DFT results

crystal, method, result
Ge diffusion jump across site 13 along the 142° Si3+–O–Si4+ linkage in model A of the (110) Si/SiO2 interface at a strain of -0.1%, PET-MAD (a learned potential), E_form vs. the atom in crystalline Si 3.70 eV; migration energy barrier 0.484 eV
"P migration along O-Si⁴⁺-O at the Si(110)/SiO2 interface (model C, around site 13, Si-O-Si angles 136° and 154°)", PET-MAD (a learned potential), E_form vs. the atom in crystalline Si 5.45 eV; energy change ΔE of the diffusion jump -1.78 eV
"Si migration along O-Si⁴⁺-O at the Si(110)/SiO2 interface under +3.2% strain (model A, around site 8, Si-O-Si angles 129° and 153°)", "r2SCAN (CP2K, on a learned potential's structure)", E_form vs. the atom in crystalline Si 3.37 eV; energy change ΔE of the diffusion jump -0.458 eV
"Si³⁺–Si³⁺–O jump of Sb in model B of the SiO2/Si(001) interface (entry 2, 2.26 Å Si–Si bond, 125° Si–O–Si angle)", DFT-HSE06, E_form vs. the atom in crystalline Si 4.02 eV; energy change ΔE of the diffusion jump 0.747 eV; migration energy barrier 1.02 eV